Calculated properties

## ZnHfSb$_{2}$ in R3m, #160, (11$\bar{2}$0) facet, thickness t = 6.8 Å
DFT-PBE results
E$_{surf}$: 0.37 J m-2

## NbMo$_{3}$S$_{7}$Se in P3m1, #156, Sb on the S site (site 6 of 7), substituted fraction x = 1/21
SCAN results
remark: doubtful
near-Fermi-level density of states (DOS, window half-width ≈ 0.4 eV): 0.171 states/eV per atom

## GeAs, two-dimensional (2D) nanosheet
DFT-PBE results
ionization potential (IP): 5.23 eV

## In$_{3}$Al$_{3}$P$_{3}$Sb$_{2}$As in P31m, #157
RPBE+D3 results
remark: doubtful: it includes the strain energy of another functional's geometry
formation energy per atom: -0.22 eV/atom

## ordered W$_{0.5}$Mo$_{0.5}$TeO$_{6}$ in P4/mmm, #123
DFT-PBEsol results
remark: doubtful: the gap is so narrow that the bands may be inverted
hole effective mass m$_{h}$* harmonically averaged over directions: 1.457 m_0

## BN in P-6m2, sheet, 4 layers
GLLB-SC results
m$_{e}$*: 0.55 m_0

## fluorite-type PtAl$_{2}$ in Fm$\bar{3}$m, #225, (1 1 0) facet, thickness t = 8.4 Å
DFT-PBE results
computed electronic band gap: 0.00 eV
lab value: bulk PtAl2 (Fm-3m): band gap 0 eV (a metal, no gap)

## ScCu$_{2}$N$_{2}$Cl in P$\bar{6}$m2, #187, (11$\bar{2}$0) facet, thickness t = 7.9 Å
DFT (r2SCAN) results
near-Fermi-level density of states (DOS, window half-width ≈ 0.2 eV): 0.757 states/eV per atom

## Ru
DFT (LDA) results
near-Fermi-level density of states (DOS, window half-width ≈ 0.2 eV): 0.806 states/eV per atom
average Fermi velocity: 6.743 10⁵ m/s

## LaFe$_{2}$AsN in Cmcm, #63, (1 0 0) facet, thickness t = 7.7 Å
DFT-PBEsol results
remark: doubtful
E$_{surf}$: 1.84 J m-2

## NbWS$_{4}$ in Cm, #8, two-dimensional (2D) nanosheet, 1-layer
rev-vdW-DF2 results
work function φ: 6.07 eV

## Co$_{3}$ZnSi$_{5}$ in P3m1, #156, (11$\bar{2}$0) facet, thickness t = 3.8 Å
WC results
computed electronic band gap: 0.00 eV